* tetragonal Ba2TiSnO6 (P4/mmm, #123), under biaxial strain of +1% in the (001) plane: DFT (LDA) mean atomic volume 13.2 Å3/atom